{"formula": "zircon-type ZrSiO4", "case": "complex formed by interstitial H and a La dopant on a Zr site, charge -1, spin 1/2, about C1 symmetry, nucleus: O with 1 Si at 1.60 Å and 2 Zr at 2.15 to 2.20 Å, 2.15 Å from the atom with the most spin", "xc": "r2SCAN on HSE06 geometries", "remark": "this charge is never the stable one", "Voronoi spin population of the atom [electrons]": 0.036}
{"formula": "Si3H8 adsorption on the Ru/Si-terminated CsCl-type RuSi(110) surface bearing 12.3 F per nm²", "case": "slab area 0.97 × 10⁻¹⁴ cm² per cell", "xc": "rev-vdW-DF2", "remark": "the surface itself rearranges; the layer rearranges into a lower form than its reference; an adsorbed state may be short-lived; it may split as it lands; the layer has a lower arrangement that the search missed; may include a further rebuilding of the surface", "net adsorbate charge (Bader partitioning of the electron density) [e]": 0.39, "change in work function due to adsorption [eV]": -0.63, "largest harmonic frequency of the adsorbed species [cm^-1]": 2193}
{"formula": "reaction Si3H8* → SiH3SiH2SiH2* + H* on Si-terminated tetragonal MoSi2(112) precovered with 3.6 (Cp) per nm²", "case": "slab area 1.65 × 10⁻¹⁴ cm² per cell", "xc": "rev-vdW-DF2", "remark": "this method missed its lab check on clean surfaces' barriers; the layer rearranges into a higher form than its reference, and a lower one may exist; the search may have missed a lower arrangement of the layer", "reaction barrier measured from the adsorbed reactant [eV]": 1.09, "ETS − E(separately adsorbed products) [eV]": 1.13, "TS energy vs. gas-phase reactant [eV]": 0.68}
{"formula": "hydroxyl-terminated hexagonal La2O3(0001) with a surface OH density of 10.0 nm⁻²", "case": "band of the bend of OH bonded to Hf and two La (the 4th highest in wavenumber of 4 such; one mode per cell) at the reacting site before the step O-HfCl3* + H2O → O-HfCl2(OH)* + HCl (earlier: HfCl4 binds at O-H and loses Cl as HCl), computational cell 1.2 nm² in area", "xc": "r2SCAN+rVV10", "remark": "such values missed their lab check in r2SCAN+rVV10; one of several forms of this termination; less sure, as it couples to atoms that were held", "band position (harmonic approximation) [cm^-1]": 560}
{"formula": "monoclinic hafnium oxide", "sg": "No. 14", "case": "complex formed by an O vacancy defect and a Lu dopant on a Hf site, 3-fold Hf-coordinated O site, mean distance 2.08 Å, total magnetic moment 0 μB for q = -1 and 1 μB for q = -2", "xc": "HSE06", "remark": "the pair isn't bound at some charges; the host also self-traps holes; such energies were too low in their lab check", "Eem for hole capture at q = -2 (vertical, if radiative) [eV]": 4.79}
{"formula": "transition state for O diffusion into Si-terminated NbSi2(10-12)", "case": "weakest-bound atom of a 9.8 atoms/nm² O adlayer (10 per supercell), between its preferred adsorption site and its preferred subsurface site in the top 2.15 Å, others still adsorbed", "xc": "rev-vdW-DF2", "remark": "the layer reconstructs the surface, and other reconstructions may be lower; the saddle leads to a state with another adatom moved", "lower frequency of the two O modes orthogonal to the reaction coordinate in a rigid host [cm^-1]": 295, "O vib. freq. (fixed host, higher of 2 modes ⊥ to path) [cm^-1]": 730}
{"formula": "clean GaN(10-10) with adsorbed NO", "case": "molecular adsorption, coverage 1.01 nm⁻²", "xc": "ωB97M-V//r2SCAN+rVV10", "remark": "not checked against measurements", "adsorption energy E_ads (negative = exothermic) [eV]": -0.83}
{"formula": "Re", "sg": "P63/mmc", "case": "free-standing 0.56 nm diameter [10-10] nanowire, 8 atoms per repeat, 300 K, current along the wire", "xc": "PBEsol + non-self-consistent spin-orbit coupling on rescaled r2SCAN geometries", "remark": "not checked against measurements", "ballistic conductance at E − EF = -0.2 eV [G₀]": 3.18, "ballistic conductance at E − EF = -0.1 eV [G₀]": 2.81, "ballistic conductance at E − EF = +0.1 eV [G₀]": 3.40, "ballistic conductance at E − EF = +0.2 eV [G₀]": 3.22}
{"formula": "adsorbed platinum cluster of 2 atoms on clean RuAl(110)", "case": "minimum-energy configuration found, non-reacted with the surface", "xc": "r2SCAN+rVV10", "remark": "this method missed its lab check; the program warned about an electronic state; the slab's magnetism may be an artefact", "binding energy per atom relative to isolated adatoms (positive = bound) [eV]": -0.02, "energy to remove one atom from the cluster as an isolated adatom [eV]": -0.04, "excess energy per atom relative to the bulk metal [eV]": 0.29, "average energy per atom needed to remove all atoms of the cluster from the surface to vacuum as free atoms [eV]": 5.82}
{"formula": "hexagonal boron nitride", "case": "C dopant on a B site, N↑ − N↓ equivalent to 1 μB at q = 0 and 0 μB at q = -1", "xc": "HSE06", "remark": "such values missed their lab check", "Franck–Condon shift dFC in charge state 0, from the geometry of charge state -1 [eV]": 0.89, "SHR in charge state 0, from the geometry of charge state -1": 28, "effective mode energy in charge state 0, one-dimensional 0/-1 configuration coordinate [meV]": 28, "Franck–Condon shift dFC in charge state -1, from the geometry of charge state 0 [eV]": 0.53, "SHR in charge state -1, from the geometry of charge state 0": 9.0, "effective mode energy in charge state -1, one-dimensional 0/-1 configuration coordinate [meV]": 49}
{"formula": "the gas-phase reaction TaCl4(Me-amd) → TaCl4 + Me-amd", "case": "Me-amd: N,N'-dimethylacetamidinato", "xc": "a collision-limit estimate on CCSD(T)//PBE0-D3(BJ)", "remark": "not checked against measurements; the program warned about an electronic state", "upper-limit estimate of log10(k∞ / s⁻¹) at T = 200 °C": -23.5, "upper-limit estimate of log10(k∞ / s⁻¹) at T = 300 °C": -15.9, "upper-limit estimate of log10(k∞ / s⁻¹) at T = 400 °C": -10.6}
{"formula": "polar orthorhombic (Pca21) HfO2 with Ce on 12.5% of the cation sites", "case": "(001) film at 0% biaxial strain, one quasi-random Hf28Ce4O64 cell, uniform polarization reversal through the tetragonal structure", "xc": "r2SCAN+rVV10", "remark": "not checked against measurements", "ferroelectric switching barrier [meV per formula unit]": 62.7, "ΔE between final and initial polarization states, E_final − E_initial, with dopants kept on their original sites [meV per formula unit]": 3.6, "ferroelectric polarization Ps along c, half of the total reversal 2P_s [μC cm⁻²]": 48.8}
{"formula": "silicon-I", "case": "W on a lattice site, charge -1, spin 1/2, about D2d symmetry, nucleus: Si with 4 Si at 2.35 to 2.36 Å, 7.71 Å from the atom with the most spin, mean of 4 alike", "xc": "DD-PBE0 on HSE06 geometries", "Voronoi spin population of the atom [electrons]": 0.002}
{"formula": "gas-phase protolysis Rh(CH2CHCHCH2)Cp + HI → Rh(CH2CHCHCH2)I + CpH", "xc": "ωB97X-D3(BJ)", "Rh–C interatomic distance for the bond that reacts in the first reactant [angstrom]": 2.20, "Mayer bond order of the reacting Rh-C bond in the first reactant": 1.89, "first reactant's Hirshfeld charge on rhodium [e]": 0.34, "reacting H-I bond distance in reactant 2 [angstrom]": 1.61, "Mayer's bond order for the reacting hydrogen-iodine bond in the second-listed reactant": 0.99}
{"formula": "pristine Co(0001)", "case": "band of the C-C stretch of CH bonded to two C (the 2nd highest in wavenumber of 4 such; one mode per cell) at the reacting site after the step aniline → NHPh* + H* (aniline dissociates at a bond to H), computational cell 0.8 nm² in area", "xc": "r2SCAN+rVV10", "remark": "such values missed their lab check in r2SCAN+rVV10; the product may have lower forms", "band position (harmonic approximation) [cm^-1]": 1355, "harmonic frequency ω of the deuterated analog (D for H) [cm^-1]": 1349}
{"formula": "α-cristobalite SiO2(101) slab bearing 4.9 NH2 per square nanometer of surface", "case": "band of the antisymmetric N-H stretch of weakly hydrogen-bonded NH2 bonded to Hf and Si (one mode per cell) at the reacting site after the step N-H* + HfCl4 → N-HfCl3* + HCl, computational cell 1.6 nm² in area", "xc": "r2SCAN+rVV10", "remark": "such values missed their lab check in r2SCAN+rVV10; one of several forms of this termination; the product may have lower forms; rough for a hydrogen-bonded group", "anharmonicity-corrected wavenumber (Morse model) [cm^-1]": 3322}